W2SeS2Te (Cm), -1% uniaxial strain along [001] by HSE12s -> calculated smallest direct gap 0.952 eV
AcScSeO6 (P312, No. 149) by PBEsol -> elastic Debye temperature 414.2 K
BiY3Se6 (Pm, No. 6) by rVV10 -> hole mass (harmonic mean over directions) 1.132 m_e
YHf2Al6 (P6/mmm, No. 191) by r2SCAN -> density of states within about 0.2 eV of the Fermi level 0.311 states/eV per atom
NaLiZnGeSe4 (Pc, No. 7) by r2SCAN+rVV10+SOC -> volume 25.1 Å³ per atom
YCuBC (P4/nmm) by r2SCAN+SOC -> density of states within about 0.2 eV of the Fermi level 0.251 states/eV per atom
ScLaYAg (P4mm, No. 99) by PET-OMat-S (machine-learned potential) -> bulk modulus 38 GPa
CGe7 (P3m1, No. 156) by MS2 -> density of states within about 0.2 eV of the Fermi level 0.063 states/eV per atom
ordered InGa0.5Al0.5O3 (P-6m2, No. 187), at 5 GPa by TASK -> calculated band gap 3.70 eV
RbK4AuSb2 (R-3m) by HSE06 -> density 3.728 g/cm³, mean distance to the nearest neighbour 3.254 Å, lattice constant a 6.004 Å, lattice constant c 29.21 Å, mean distance from the Au site to its 2 nearest neighbours 2.650 Å
Mg3SeS2 (Cmcm, No. 63) by HSE06 (remark: doubtful: it includes the strain energy of another functional's geometry) -> energy of mixing from MgSe and MgS in the P63/mmc structure 10.04 meV/atom
CaAuCuSi2 (F222) by LDA -> density of states within about 0.4 eV of the Fermi level 0.318 states/eV per atom
Ir5Al4Ge (P4/mmm, No. 123), -2% uniaxial strain along [110] by MACE-MPA-0 (machine-learned potential) (remark: without LO-TO splitting) -> highest zone-center phonon 398 cm⁻¹
BaSnZnSb2 (Cmc2_1, No. 36), at 1 GPa by r2SCAN -> density of states within about 0.2 eV of the Fermi level 0.093 states/eV per atom
Zn2CdAl2 (I4/mmm, No. 139) by PBEsol -> bulk modulus 70 GPa
ordered ZnS0.8Te0.2 (P3m1, No. 156), -3% uniaxial strain along [1-100] by HSE12s -> calculated smallest direct gap 0.906 eV, energy relative to the unstrained cell 5.384 meV/atom, uniaxial stress, positive in tension -2.620 GPa